DFT results

| Formula | Symmetry | System | Functional | Remark | Result | experiment |
|---|---|---|---|---|---|---|
| Zr₃GaN | Cmcm | - | PET-OMAD-S (machine-learned potential) | - | lowest Γ-point phonon frequency excluding acoustic modes (imaginary reported as negative) 101.5 cm-1 | - |
| C₃₂H₂₂CuN₈O₄S₄ | P1 | - | rVV10 | - | net spin moment 0.0 μB per atom | - |
| SnGe₃Si₆ | I-4m2 | - | PBEsol | doubtful: the gap is so narrow that the bands may be inverted | electron effective mass 0.27 m0 | - |
| germanium(II) sulfide | Imm2 | - | rev-vdW-DF2 | doubtful: the gap is so narrow that the bands may be crossed or inverted | computed bandgap 0.0 eV | GeS (orthorhombic, Pnma): band gap = 1.8 eV |
| Zr₂Pt₂Se₅Te₃ | Pm | ε_[100] = -1.6%, uniaxial | r2SCAN+rVV10 | - | computed bandgap 0.0 eV | - |
| CCl₃F₃Si | C2/m | - | rVV10 | - | mh* (harmonic average over directions) 2.445 m0 | - |
| Sn₂Ge₁₃Si | P3m1 | +1.8% shear deformation between [0001] and [11-20] | GFN1-xTB (tight binding) | - | elastic strain energy 0.625 meV atom⁻¹; shear stress 0.443 GPa | - |
| gadolinium scandium oxide | P6₃/mmc | - | PBEsol+SOC | - | net spin moment 1.4 μB per atom | - |
| Zr₄V₄SiGe₃ | Pm | - | r²SCAN | - | DOS within ~0.4 eV of EF 0.635 states/eV per atom; arithmetic mean of the Voigt and Reuss shear moduli 94.00 GPa; VRH Young's modulus 235.5 GPa; νH 0.252; polycrystalline P-wave velocity 6.490 km s⁻¹; vt (polycrystal) 3.735 km s⁻¹ | - |
| gallium(III) antimonide | - | -2.4% biaxial (001) strain at constant perpendicular cell length | PBEsol | - | elastic strain energy 13.46 meV atom⁻¹; average in-plane stress (tensile positive) -3.148 GPa | - |
| TiBi₂AlO₆ | R3 | - | optPBE-vdW | - | DOS within ~0.2 eV of EF 0.358 states/eV per atom | - |
| Ca₂LiGa₃Al₄ | P-4m2 | - | PBEsol | without LO-TO splitting | highest optical phonon frequency at Γ 421 cm-1 | - |
| RbTiPO₅ | Pna2₁ | P = 2.5 GPa | r²SCAN | - | lowest Γ-point phonon frequency excluding acoustic modes (imaginary reported as negative) 50.46 cm-1 | - |
| Cs2NaMnH6 | P-3m1 | +3% biaxial strain in the (0001) plane | AM05 | - | net spin moment 0.2 μB per atom | - |
| Fe3CuPtNi7 | Pmmm | - | PBEsol+DMFT | - | max. long-lived d moment (PM state) 2.642 μ_B; max. instantaneous d moment 2.828 μ_B | - |
| orthorhombic dinickel germanide | - | - | PBEsol | - | heat of formation -0.4 eV atom⁻¹ | formation enthalpy = -26.3 kcal/mol (298 K) |
| C₁₆H₁₁BrO | P2₁/c | P = 2 GPa | rev-vdW-DF2 | - | mh* (harmonic average over directions) 3.224 m0 | - |
| IrCo₄ | I4/m | - | PET-OMat-S (machine-learned potential) | - | volume 12 Å³ per atom | - |
| C₄H₁₂I₄N₂ | P-1 | P = 8 GPa | HSE06 | doubtful: the cell isn't fully relaxed | computed Eg (direct) 2.454 eV | - |
| Y5Ge3 | P63/mcm | - | PBEsol | - | DOS within ~0.4 eV of EF 0.641 states/eV per atom | - |
| Ba₄CoAu | C2/m | constrained to the Ba₄PtAu lattice | PBEsol | - | bulk modulus 9 GPa | - |
| Zr2N2O | Cmc21 | on the lattice of Ti2N2O | GW (G0W0 from HSE06) | - | computed bandgap 1.9 eV | - |
| In₅PSb₄ | R3m | - | PBEsol | - | heat of formation -0.1 eV atom⁻¹ | - |
| Sr₂YScAg₄Zn₄ | C2/m | +3.38% shear deformation between [001] and [010] | MS-B86bl | - | DOS within ~0.4 eV of EF 0.710 states/eV per atom | - |